(10-14) surface of CoCl2, top Co atom (originally bonded to 5 Cl) carrying 1 NMe3, 1.49 nm² cell
functional: r2SCAN+rVV10
Bader charge of the Co atom: 1.23 e
sum of the Bader charges of the ligands: 0.13 e
displacement of the Co atom toward the vacuum: 0.48 angstrom
minimum bond length of the Co atom to the surface: 2.39 angstrom
number of bonds anchoring the cobalt atom to the surface that remain: 5

m-ZrO2 (001) slab in vacuum (P21/c, 6 cation layers), with 1 × (O added as a peroxide) on each face per 27 Å² cell
functional: r2SCAN+rVV10
remark: not checked against measurements
average bond length d_avg in cation layer 1 from the surface (mean of both sides of the slab): 2.120 angstrom
average bond length d_avg in cation layer 2 from the surface (mean of both sides of the slab): 2.136 angstrom
average bond length d_avg in cation layer 3 from the surface (mean of both sides of the slab): 2.138 angstrom